Computed values

1. elementary step CH$_3$CH$_2$OH* → CH$_3$CH$_2$O* + H* on C$_6$H$_6$-covered Mo(110) with 1.7 preadsorbed C$_6$H$_6$ per nm², lateral cell area: 1.75 nm²: optB88-vdW//rev-vdW-DF2 (remark: not checked against measurements) reaction energy for separately adsorbed reactants and products -1.68 eV
2. SiI$_2$CH$_3$* decomposition to SiICH$_3$* + I* on the Si termination of C49-TiSi$_2$(021) in the a < c < b cell setting: optB88-vdW//rev-vdW-DF2 (remark: not checked against measurements) reaction energy for separately adsorbed reactants and products -0.67 eV
3. SiH$_3$CH$_3$* → SiH$_2$CH$_3$* + H* on Ni/Si-terminated NiSi(111) with 1.9 acac per nm², 1.54 nm² cell, acac: acetylacetonate: r²SCAN+rVV10//rev-vdW-DF2 (remark: not checked against measurements) reaction energy for separately adsorbed reactants and products -1.23 eV
4. reaction Rh(CH2CHCHCH2)(Cp)* + O* → Rh(cyclo[CCHCHCHCH])(CH2CHCHCH2)* + OH* on Rh(100): optB88-vdW//rev-vdW-DF2 (remark: this method puts whole depositions too far uphill; an adsorbate's ring lies on the surface, and has nearly left its metal) reaction energy for separately adsorbed reactants and products -0.76 eV
5. the reaction Al(CH3CH(CH2)CH3)3Cl* → Al(CH3CH(CH2)CH3)2Cl* + CH3CH(CH2)CH3* on Al/Cu-terminated θ-CuAl2(101): optB88-vdW//rev-vdW-DF2 (remark: this method puts whole depositions too far uphill) reaction energy for separately adsorbed reactants and products -0.75 eV
6. amorphous HfO$_2$ with an unpassivated surface, etch step Br2(g) → Br (on 1 Hf and 1 O) + Br (on 1 Hf) (Br2 breaking its Br-Br bond), A = 1.19 nm² per surface cell: r²SCAN+rVV10 (remark: not checked against measurements; one patch of a glass that a learned potential made) reaction energy ΔE$_r$ from the isolated reactants to the product -1.20 eV, reaction energy ΔE for the same dissociation step (most stable product found relative to the isolated reactants, possibly bonded differently than in the equation) -1.63 eV
7. *C$_2$H$_2$ → *CHC + *H on the Co/Si-terminated CoSi$_2$(110) facet: RPBE//rev-vdW-DF2 (remark: not checked against measurements) reaction energy for separately adsorbed reactants and products 1.07 eV
8. a-GeSe, reaction Ge-Se + CH3OH → Ge-OCH3 + H-Se of one molecule with one Ge-Se bond, at a typical bond of length 2.4 Å, where the Ge under attack has 2 Se and 2 Ge neighbors and the departing Se has 2 Ge, at 96° to the bond: rev-vdW-DF2 on r²SCAN+rVV10 geometries (remark: the same calculation in r2SCAN+rVV10 missed its lab check on reaction energies; a learned potential made the glass; the search may have missed a lower form) ΔE$_r$ with respect to the isolated gas molecule and the empty glass host (exothermic if < 0) 1.21 eV
9. clean Ge(001)-(2×1) apart from the reaction site, reaction NH2* → NH* + H* (decomposition of an adsorbed fragment; the group's H moves to a surface Ge atom that is two bonds from its site, and its N atom bonds to a surface Ge atom that is bonded to its site) at neighbouring atoms of two dimers in one row (Ge-NH2 and Ge-H), lateral cell area of 2.56 nm²: r²SCAN+rVV10 (remark: not checked against measurements; a state with two lone dangling bonds may have a lower, spin-polarized form; its electronic state is in doubt) reaction energy ΔE 0.82 eV
10. a-CaMgSi$_2$O$_6$, reaction Mg-O + NH3 → Mg-NH2 + H-O of one molecule with one Mg-O bond, lowest value found among bonds of this type: rev-vdW-DF2 on r²SCAN+rVV10 geometries (remark: the same calculation in r2SCAN+rVV10 missed its lab check on reaction energies; a learned potential made the glass; the search is unsure in glasses with a metal; the attacked bond doesn't fully break) ΔE$_r$ with respect to the isolated gas molecule and the empty glass host (exothermic if < 0) 0.38 eV
11. elementary step Pt(CH$_2$CHCH$_2$)$_2$* + * → Pt(CH$_2$CHCH$_2$)(CH$_2$CHCH)* + H* on Pt(111): RPBE//rev-vdW-DF2 (remark: this method puts whole depositions too far uphill) reaction energy for separately adsorbed reactants and products 0.11 eV
12. a-SiO_x with x = 1.5 (simulation cell: Si$_{44}$O$_{66}$), reaction Si-O + HCl → Si-Cl + H-O of one molecule with one Si-O bond, one Si–O–Si linkage of 121° picked for low TS energy, reacting bond 1.66 Å, with 3 O and 1 Si on the attacked Si and 2 Si on the leaving O: rev-vdW-DF2 on r²SCAN+rVV10 geometries (remark: the same calculation in r2SCAN+rVV10 missed its lab check on reaction energies; the glass is a bond-switching model) ΔE$_r$ with respect to the isolated gas molecule and the empty glass host (exothermic if < 0) 0.38 eV